DFT results

Calculations on the transition state for gas-phase ligand exchange between MoI4 and BCl3 to give MoClI3 and BCl2I (triplet path, step 1 of 2) with ωB97X-D3(BJ) yield a B-I internuclear distance for the bond formed in going from reactants to products of 2.62 Å and a Mayer bond order of the new B–I bond made by the reaction of 0.42.